Computed values

## diamond cubic Si, V_Si–Zn_Si center, charge -1, spin 1/2, about Cs symmetry, nucleus: Si with 4 Si at 2.35 to 2.36 Å, 3.98 Å from the atom with the most spin, mean of 2 alike
DD-PBE0 on HSE06 geometries results
remark: the isotropic part lacks core polarization
isotropic ²⁹Si hyperfine parameter A_iso: -11.1 MHz
anisotropic ²⁹Si hyperfine constant b (A∥ = a + 2b): -2.82 MHz